Within r2SCAN+rVV10, AgCrP₂Se₆ (space group C2, #5) is found to have a hole effective mass along b of 0.59 m₀, an effective hole mass m_h parallel to [101] of 0.63 m₀ and a hole effective mass at 6° from [10−1] of 5.1 m₀.
Tl₂Mo₇O₂₂ (space group C2/c, #15) was studied in DFT-r2SCAN, where its hole effective mass at 10° from the c* axis equals 3.9 m₀, its hole eff. mass (10° from a) equals 6.5 m₀ and its hole effective mass along b equals 6.8 m₀.
Within DFT-r2SCAN, Be₂As₂O₇ (space group C2/c, #15) is found to have a hole effective mass along b of 3.3 m₀, a hole effective mass at 14° from [10−1] of 10 m₀ and a hole effective mass at 3° from [101] of 10 m₀.
Within r2SCAN+rVV10, Sr₂Te₂S₅ (space group P-1, #2) is found to have a hole effective mass m_h* at 12° from the (100) normal of 0.85 m₀, a hole effective mass at 13° from [111] of 1.8 m₀ and a hole effective mass at 15° from [01−1] of 4.4 m₀.
Within DFT-r2SCAN, NaGdAs₂O₇ (space group C2, #5) is found to have a hole effective mass at 17° from the c* axis of 4.0 m₀, a hole effective mass along b of 5.5 m₀ and a hole eff. mass (17° from a) of 8.5 m₀.
Within r2SCAN+rVV10, HgPSe₂S (space group P-1, #2) is found to have a hole effective mass at 19° from [1−1−1] of 0.44 m₀, a hole effective mass at 15° from [101] of 1.3 m₀ and a hole effective mass m_h* at 11° from the b* axis of 1.6 m₀.
ZnNiAs₂O₇ (space group P2₁/c, #14) was studied in r2SCAN+U, where its hole eff. mass (9° from a) equals 5.4 m₀, its hole effective mass along b equals 5.7 m₀ and its hole effective mass at 9° from the c* axis equals 15 m₀.
Na5AgAs2 (space group P63/mmc) was studied in r2SCAN+rVV10, where its effective hole mass parallel to the ab plane equals 1.6 m₀ and its hole effective mass along [001] equals 1.6 m₀.
Within r2SCAN+rVV10, KSbI₄ (space group C2/m, #12) is found to have a hole effective mass at 22° from [101] of 0.38 m₀, a hole effective mass along b of 1.0 m₀ and a hole effective mass at 5° from [10−1] of 4.9 m₀.
Within r2SCAN+U, HfV₂O₆ (space group C2/m, #12) is found to have a hole effective mass along b of 2.2 m₀ and an effective mass of holes in the a direction of 13 m₀.
CsNa₂VSe₄ (space group I-42m, #121) was studied in r2SCAN+rVV10, where its effective hole mass parallel to the ab plane equals 2.0 m₀ and its hole effective mass along [001] equals 1.5 m₀.
C₅H₄BrNO₃ (space group Pna2₁, #33) was studied in r2SCAN+rVV10, where its hole effective mass along [001] equals 13 m₀, its effective mass of holes in the a direction equals 14 m₀ and its hole effective mass along b equals 30 m₀.
CsTlNbBr6 (space group C2/c) was studied in r2SCAN+rVV10, where its hole effective mass along b equals 2.7 m₀, its hole effective mass m_h* at 2° from the (100) normal equals 2.7 m₀ and its effective mass of holes at 2° to the c-axis equals 41 m₀.
Within DFT-r2SCAN, Cu3(CO3)2(OH)2 (space group P21/c) is found to have a hole effective mass along b of 5.9 m₀, a hole effective mass at 27° from [10−1] of 12 m₀ and a hole effective mass at 12° from [101] of 18 m₀.
Within DFT-r2SCAN, NaTl₃Mo₂O₈ (space group P-3m1, #164) is found to have an effective hole mass parallel to the ab plane of 1.7 m₀ and a hole effective mass along [001] of 0.60 m₀.
Within r2SCAN+rVV10, AgGaI2Br2 (space group P1) is found to have an effective mass of holes at 20° to the c-axis of 1.4 m₀, a hole effective mass at 12° from [1−10] of 2.3 m₀ and a hole effective mass at 19° from [110] of 2.9 m₀.